DFT results

Al4 As2 P1 Sb1 (Pmm2)
functional: PET-OMat-S (machine-learned potential)
wavenumber of the lowest-lying optical phonon at the Brillouin zone centre (negative if imaginary): 69.15 cm-1

Cl2 Ga2 O5 Sr3 (I4/mmm)
functional: PBE+D3(BJ)
density: 4.979 g/cc
mean nearest-neighbour (NN) spacing: 2.284 angstrom
unit-cell parameter a: 3.919 angstrom
unit-cell edge length c: 24.03 angstrom
average distance from the Sr site to its first coordination shell: 2.740 angstrom

B5 N1 P4 (Cm)
functional: GFN1-xTB (tight binding)
hole effective mass (harmonic mean over directions): 0.279 mₑ
modulus of rigidity (Hill average): 141.9 GPa
Hill-averaged Young's modulus: 338.3 GPa
Poisson's ratio ν_H in the Hill approximation: 0.192
H_V (empirical estimate): 21.43 GPa

AgCuBr2 (R-3m)
functional: GFN1-xTB (tight binding)
modulus of rigidity (Hill average): 14.15 GPa
Hill-averaged Young's modulus: 39.43 GPa
second-order elastic constant C11: 78.20 GPa
second-order elastic constant C12: 48.00 GPa
second-order elastic constant C13: 56.00 GPa